DFT results

| Crystal | Symmetry | System | Method | Mean interatomic distance between silicon and its 8 nearest neighbouring atoms [angstrom] |
|---|---|---|---|---|
| GePd2Si | Pmc21 | 1 + 1 superlattice | r2SCAN | 2.624 |
| Pt3PdSi4 | Pm | - | PBEsol | 2.594 |